First-principles data

ωB97M-V//r2SCAN+rVV10 run on clean (10-10) face of GaN, neutral In atom on Ga's site, surface supercell of 1.32 nm² (remark: r2SCAN+rVV10 missed its lab check) finished: segregation energy, 6th atomic layer → first (top) atomic layer (negative = favourable) = -0.18 eV, subsurface segregation energy from layer 6 to layer 2, negative if favored = 0.06 eV, segregation energy from the 6th to the 3rd atomic layer, negative if favorable = -0.11 eV, ΔE(6→4), negative when favorable = -0.01 eV
transition-state theory on optB88-vdW//r2SCAN+rVV10 run on amorphous HfO2 with 6.7 OH per nm², tetrakis(dimethylamido)hafnium adsorbed on a full inhibitor layer of methanethiol (bound by MeSH + OH* → CH3S* + H2O; 3.3 per nm²), less one molecule per cell,, 1.19 nm² cell, gas at 10 Pa (remark: not checked against measurements; one patch of a glass that a learned potential made; with estimated vibrations) finished: log10(equilibrium coverage) of the molecularly adsorbed species at 250 °C, as a fraction of sites and with reactions neglected = -1.8
r2SCAN+rVV10 run on polar o-phase (Pca21) Hf₀.₅Zr₀.₅O₂ (011) film with 5 layers of metal ions and vacuum on both sides, polar axis along c, alternating Hf and Zr planes, clean surfaces (remark: not checked against measurements; it may have no barrier to the lower form; only metastable) finished: mean metal–ligand bond distance ⟨d⟩ in metal layer 1 numbered from the positive polar face = 2.075 angstrom, mean metal–ligand bond distance ⟨d⟩ in metal layer 2 numbered from the positive polar face = 2.147 angstrom, mean metal–ligand bond distance ⟨d⟩ in metal layer 3 numbered from the positive polar face = 2.119 angstrom, mean metal–ligand bond distance ⟨d⟩ in metal layer 4 numbered from the positive polar face = 2.138 angstrom, mean metal–ligand bond distance ⟨d⟩ in metal layer 5 numbered from the positive polar face = 2.084 angstrom
optB88-vdW//rev-vdW-DF2 run on the reaction SiCl2CH3* → CH3* + SiCl2* on Ru(0001) (remark: the same calculation in rev-vdW-DF2 missed its lab check) finished: forward barrier Ea,fwd, referenced to the adsorbed reactant = 0.78 eV
DFT-r2SCAN run on Ru on the Al site at the coincidence interface between RuAl(110) and Si-terminated 3C-SiC(111), interface supercell with 13:20 surface cells, twist 16.1°, SiC strain components 0.8% and -1.3%, 1 antisite atom per 1.64 nm² (remark: not checked against measurements; an idealized interface, with no sites tried inside the SiC; the host has moments that may be an artifact) finished: free-surface segregation energy of an antisite atom from a substitutional site in bulk RuAl to the RuAl fracture surface (negative if bound) = -0.11 eV
CCSD(T)//ωB97X-D3(BJ) run on dissociative electron attachment to gas-phase SeO₂Cl₂ yielding SeO₂Cl⁻ + Cl (remark: not checked against measurements) finished: thermodynamic threshold energy at 0 K = -2.49 eV
transition-state theory on HSE06-D3(BJ)//r2SCAN+rVV10 run on non-crystalline Ta₂O₅ with 4.7 surface OH groups per square nanometer, reaction O-H* + Hf(NMe2)4 → O-Hf(NMe2)3* + HNMe2 (Hf(NMe2)4 = tetrakis(dimethylamido)hafnium) at a full inhibitor layer of trimethoxy(propyl)silane (bound by Si(nPr)(OMe)3 + H* → SiC5H13O2* + CH4O; 1.6 per nm²), A = 1.27 nm², P = 10 Pa (remark: not checked against measurements; one patch of a glass that a learned potential made; other bonds change too; the slab has a lower form; with estimated vibrations) finished: base-10 logarithm of the per-site net rate in s⁻¹ at 150 °C, assuming no competing reactions = 4.1, base-10 logarithm of the per-site net rate in s⁻¹ at 250 °C, assuming no competing reactions = 4.0, base-10 logarithm of the per-site net rate in s⁻¹ at 350 °C, assuming no competing reactions = 3.1
RPBE//rev-vdW-DF2 run on decomposition of surface-bound (CH₃)₂NNH₂ to surface-bound CH₃N(CH₂)NH₂ and hydrogen adatom on W(110) (remark: not checked against measurements) finished: ΔEr (each adsorbed species calculated separately) = -0.69 eV
r2SCAN+rVV10//rev-vdW-DF2 run on loss of one I from SiI₃OC(CH₃)(CHC(CH₃)(O))* to form SiI₂OC(CH₃)(CHC(CH₃)(O))* and I* on mixed Co/Si-terminated CoSi(100) (remark: the same calculation in rev-vdW-DF2 missed its lab check; the slab's lower magnetic state isn't used) finished: ETS relative to the gas-phase reactant = -2.67 eV
DFT-HSE06 run on alpha-Al2O3 in R-3c, Si on Al's site, charge 0, spin 1/2, about C3 symmetry, nucleus: Al with 6 O at 1.80 to 1.98 Å, 3.7 Å from the atom with the most spin, mean of 3 alike (remark: this charge is never the stable one) finished: ²⁷Al CQ = -4.64 MHz, quadrupolar asymmetry parameter ηQ = 0.54, spin density integrated over the atom's Voronoi cell = 0.004 electrons, site-projected net spin of s character (PAW sphere) = 0.001 electrons, p-projected spin magnetization within the atom's PAW sphere = 0.001 electrons, d-orbital spin population in the atom's PAW sphere = 0.001 electrons
PBE0-D3(BJ) run on gas-phase reaction Te(iBu)Cl → TeCl + iBu (remark: spin-orbit coupling is treated only roughly) finished: bond dissociation enthalpy (BDE) at 298 K = 215.7 kJ/mol, ΔS_rxn at 298 K and 1 bar = 168 J/(mol K)
ωB97M-V//PBE0-D3(BJ) run on gas-phase reaction Al(CH3CH(CH2)CH3)Cl2 → Al(CH3CHCH2)Cl2 + CH3 (remark: not checked against measurements) finished: enthalpy change for the reaction at 298 K = 332.5 kJ/mol
BEEF-vdW on rescaled rev-vdW-DF2 geometries run on outward diffusion of C at the Pd(100) surface, 1.6 C atoms/nm², from its most stable site up to 2.15 Å deep to that on the surface finished: ZPE-uncorrected overall barrier = 0.84 eV
ωB97M-V//ωB97X-D3(BJ) run on gaseous ZrCl(OH)2, name: chlorodihydroxozirconium finished: cation relaxation energy (E_relaxed − E_neutral geometry) = -0.23 eV, energy change on structural relaxation of the anion after vertical electron attachment = -0.09 eV
optB88-vdW//rev-vdW-DF2 run on bond cleavage in CH₃CHC* yielding CH₂CHC* + H* on ε-TaN(10-11) terminated by N atoms (remark: not checked against measurements) finished: ΔEr (each adsorbed species calculated separately) = -0.70 eV
RPBE on r2SCAN+rVV10 geometries run on Li single atom + V_S(top) + V_S(bottom), nearest pair, in free-standing 1T-SnS₂ monolayer (remark: the same calculation in r2SCAN+rVV10 missed its lab check) finished: −ΔE_ads at the most stable site, relative to the free atom = 2.50 eV, saddle-point energy for passing through, measured from the free-atom limit = -1.30 eV, energy relative to an adatom on the pristine sheet at its deepest site = 0.00 eV, ΔETS for passing through the sheet (ref. adatom on pristine sheet) = 1.20 eV
r2SCAN on r2SCAN+rVV10 geometries run on proton bound to O at the 180° domain wall on (11-20) in R3c LiNbO3, Y domain wall, defect in charge state +1 at fractional (0.25, 0.625, 0.875) of the non-polar rhombohedral parent cell, 82 Å² of wall area per defect (remark: not checked against measurements; the defect changes its form as the wall passes; uncorrected for its images' field, which can attract the wall) finished: energy barrier for the domain wall to step through the defect in the easier direction = 0.104 eV, barrier to the wall stepping through the defect in the less favorable direction = 0.149 eV, Ea for domain-wall motion past the defect (overall, easy direction) = 0.600 eV, overall activation energy for the domain wall to cross the defect, harder direction = 0.633 eV
HSE06 band edges on the r2SCAN+rVV10 line-up run on a shorted capacitor of wurtzite GaN (0001) between Pt(111) electrodes, 8 cation planes thick, fcc Pt strained to fit the film, abrupt single-domain model (remark: this method missed its lab check; in GaN, electron barriers came out too high and hole barriers too low) finished: n-type SBH (polarization away from the interface) = 1.78 eV, Φn (P pointing toward the interface) = 1.89 eV, hole SBH at the interface on the tail side of the polarization vector = 1.47 eV, EF − EV at the interface that the polarisation points towards = 1.36 eV
B2GP-PLYP-D3(BJ)//ωB97X-D3(BJ) run on gas-phase dissociative electron attachment e⁻ + MgCl(NHtBu) → MgCl⁻ + NHtBu (remark: not checked against measurements) finished: thermodynamic threshold energy at 0 K = 1.80 eV
optB88-vdW//rev-vdW-DF2 run on the reaction MoCp2Cl* + Al(CH3)3Cl* → Mo(CH3)Cp2Cl* + Al(CH3)2Cl* on Mo(110) (remark: the same calculation in rev-vdW-DF2 missed its lab check; a pose with a barely broken bond is lower; close to its periodic image, so may depend on the cell's size; the barrier may be far too high, as the path may not begin at the reactant's lowest pose; only an estimate, as no saddle converged) finished: ETS − EIS, with the reactants adsorbed separately as the initial state = 2.13 eV
r2SCAN+rVV10 run on SiO₂(101) surface in the α-cristobalite phase with a silanol number of 4.9 OH/nm² (single silanols), etch step (*O)3TiF + HF(g) → (*O)2TiF2···*OH (HF adding across the Ti-O back bond; Ti in place of the reacting Si atom), in-plane cell area of 1.63 nm² finished: energy of the highest occupied state of the initial slab, referenced to vacuum = -8.26 eV, lowest unoccupied orbital energy of the initial slab on the absolute vacuum scale = -3.30 eV, dipole change Δμ per cell along the outward surface normal (TS minus starting surface) = -0.17 e Å
PBE0-D3(BJ) run on gas-phase reaction InCpMe2 → InCpMe + Me finished: In-C bond distance to the departing ligand in the reactant complex = 2.157 angstrom, total Wiberg-Mayer bond order to the leaving ligand = 0.85, relaxed bond stiffness (inverse compliance) of the bond being cleaved = 187 N/m, q_Bader(LG), reactant (LG = leaving group) = -0.38 e, unrelaxed electronic dissociation energy = 294 kJ/mol
r2SCAN + T-matrix and Boltzmann transport run on indium gallium zinc oxide in R3m, Cr atom occupying a Ga lattice site (CrGa), ordered structure, charge state +1, 2 unpaired electrons, phonon-carrier scattering neglected, defect concentration 1×10²⁰ cm⁻³, directionally averaged (remark: this method missed its lab check on dopants that give free carriers; the defect's scattering is probably a little low; leaves out scattering by the defect's spin or reorientation; the real, disordered material conducts heat much less well) finished: kL (T = 200 K) = 41.1 W m-1 K-1, kL (T = 400 K) = 16.8 W m-1 K-1, kL (T = 600 K) = 10.6 W m-1 K-1
ωB97M-V//ωB97X-D3(BJ) run on gas-phase dissociative electron attachment e⁻ + Hacnac → CH3C(O)CHC(CH3)NH + CH3⁻, parent molecule: 4-methylamino-3-penten-2-one (remark: not checked against measurements) finished: thermodynamic threshold energy at 0 K = 3.32 eV